La₃Cu (P4/mmm, No. 123) by SevenNet-l3i5 (machine-learned potential) (remark: doubtful: it relaxed to a cell whose proportions differ from the given one's by over 8%) => bulk modulus 35 GPa
TaNbC₂ (R3m, No. 160) by PET-OMat-S (machine-learned potential) => bulk modulus 300 GPa
Rb₂LiRhBr₆ (P-3m1, No. 164) by DFT-PBEsol => bulk modulus 12 GPa
CaRuO₃ (P6₃22, No. 182) by MACE-MPA-0 (machine-learned potential) => bulk modulus 107 GPa
Ca₂CuAl₃ (P6₃/mmc, No. 194) by SevenNet-l3i5 (machine-learned potential) => bulk modulus 58 GPa
Ti₂Nb₃Ru₅ (C2/m, No. 12) by SevenNet-l3i5 (machine-learned potential) => bulk modulus 226 GPa
Cd₄ZnO₅ (R3m, No. 160) by MACE-MPA-0 (machine-learned potential) => bulk modulus 93 GPa
TaNb₅Al₇ (R3m, No. 160) by SevenNet-l3i5 (machine-learned potential) => bulk modulus 158 GPa
CoPt₅Ni₄ (P4/mmm, No. 123) by SevenNet-0 (machine-learned potential) => bulk modulus 246 GPa
Hf2Ni2Zn3 (C2/m) by DFT-PBEsol => bulk modulus 146 GPa
Pb₆S₂Se₃Te (C2/m, No. 12) by DFT-PBEsol => bulk modulus 53 GPa
Nb₄Fe₂NiPtSn₄ (I-4, No. 82) by MACE-MPA-0 (machine-learned potential) => bulk modulus 176 GPa
Pt₄MgGa₅ (Cm, No. 8) by PET-OMat-S (machine-learned potential) => bulk modulus 122 GPa
In3Ga3AsP5 (Pm) by DFT-HSE06 => bulk modulus 69 GPa
TaW3Mo8 (Immm) by EAM (force field) => bulk modulus 284 GPa
V2MoAu (P4/nmm) by DFT-PBEsol => bulk modulus 214 GPa